Computed values

We ran rev-vdW-DF2 on Si-terminated TaSi2(10-12) with subsurface interstitial Cl (areal chlorine concentration 1.0 nm⁻², lowest-energy configuration with the atom 2.15–4.3 Å below the surface) (remark: this method missed its lab check on pure metals; metastable, as a structure with a displaced host atom lies over 1 eV lower; reference state: a host atom moved far off its site) and found that its energy relative to Cl on the surface is 8.07 eV.